First-principles data

* Si2Cl6 adsorbed on bare NiSi(010), in the setting Pnma, whose b is the shortest axis, coverage 0.89 per nm², intact: r2SCAN+rVV10 (remark: the thin slab distorts; the surface is metastable, as it has a lower form; at best metastable, as a reacted form is lower in r2SCAN+rVV10) net Bader charge of the adsorbate -0.07 e, work function shift upon adsorption -0.54 eV
* Al(2,4-pentanedionato)(CH3) adsorbed on the (10-15) face of Ru, acac: acetylacetonate: rev-vdW-DF2 (remark: some starts fell apart, so it may be short-lived) net Bader charge of the adsorbate -0.07 e, adsorption-induced work function change at a coverage of one adsorbate per 1.35 nm² -0.82 eV, highest harmonic wavenumber of the adsorbate 3039 cm^-1
* SiCl2 adsorbed on bare Mo(110), coverage 0.89 per nm², intact: r2SCAN+rVV10 (remark: at best metastable, as a reacted form is lower in r2SCAN+rVV10) net Bader charge of the adsorbate -0.73 e, work function shift upon adsorption -0.10 eV
* CH3C(CH)(CH3)N/MoSi2(10-11) (hexagonal phase, Si termination): rev-vdW-DF2 net Bader charge of the adsorbate -2.61 e, adsorption-induced work function change at a coverage of one adsorbate per 1.07 nm² -0.58 eV, highest harmonic wavenumber of the adsorbate 3017 cm^-1
* Mo(NtBu)2(NMe2)2 adsorbed on amorphous Al2O3 with 7.2 OH per nm², undissociated, 0.45 molecules/nm²: r2SCAN+rVV10 (remark: one small patch, and a learned potential made the glass; the surface is metastable, as it has a lower form; at best metastable, as a reacted form is lower in r2SCAN+rVV10; a bond of the surface opens) net Bader charge of the adsorbate 0.06 e, E_vac(after adsorption) − E_vac(before adsorption) -0.83 eV
* CHCH(CH)O on Ir(211): rev-vdW-DF2 net Bader charge of the adsorbate -0.73 e, adsorption-induced work function change at a coverage of one adsorbate per 1.09 nm² -0.20 eV, highest harmonic wavenumber of the adsorbate 2961 cm^-1
* RhO(EtCp) adsorbed on Rh(111): rev-vdW-DF2 net Bader charge of the adsorbate -0.27 e, adsorption-induced work function change at a coverage of one adsorbate per 1.01 nm² -1.24 eV, highest harmonic wavenumber of the adsorbate 3154 cm^-1
* SiIOC(CH3)(CHC(CH3)(O)) on the Co/Si-terminated CoSi2(110) surface: rev-vdW-DF2 net Bader charge of the adsorbate -1.68 e, adsorption-induced work function change at a coverage of one adsorbate per 1.21 nm² -0.51 eV, highest harmonic wavenumber of the adsorbate 3032 cm^-1
* GaMe3 adsorbed on dried amorphous SiO2, with strained, exposed Si and 1.4 free OH per nm², undissociated, 0.69 molecules/nm²: r2SCAN+rVV10 (remark: one small patch, and a learned potential made the glass; the surface is metastable, as it has a lower form; at best metastable, as a reacted form is lower in r2SCAN+rVV10) net Bader charge of the adsorbate -0.02 e, E_vac(after adsorption) − E_vac(before adsorption) 0.18 eV
* OH adsorbed on chlorinated monoclinic HfO2(-111), with 2.3 terminal Cl and 6.9 bridging Cl per nm², coverage 0.76 per nm², intact: r2SCAN+rVV10 (remark: a bond of the surface opens) net Bader charge of the adsorbate -0.72 e, E_vac(after adsorption) − E_vac(before adsorption) -0.03 eV, adsorbate magnetic moment, Hirshfeld spin analysis, magnitude 0.00 Bohr magnetons
* NiI on the Al/Ni-terminated (110) surface of NiAl: rev-vdW-DF2 net Bader charge of the adsorbate -0.96 e, adsorption-induced work function change at a coverage of one adsorbate per 0.94 nm² 0.02 eV, highest harmonic wavenumber of the adsorbate 229 cm^-1
* HNMe2 adsorbed on TiN(111), with a full layer of NH in the places of the next N, coverage 1.08 per nm², intact: r2SCAN+rVV10 (remark: an idealized termination) net Bader charge of the adsorbate -0.02 e, work function shift upon adsorption 0.28 eV
* SiF2 adsorbed on Si(111), with one H on each top Si atom, coverage 0.87 per nm², intact: r2SCAN+rVV10 net Bader charge of the adsorbate -0.05 e, E_vac(after adsorption) − E_vac(before adsorption) 0.23 eV
* In(NMe2)3 adsorbed on bare Cu(111), undissociated, 0.67 molecules/nm²: r2SCAN+rVV10 net Bader charge of the adsorbate -0.12 e, work function shift upon adsorption -1.16 eV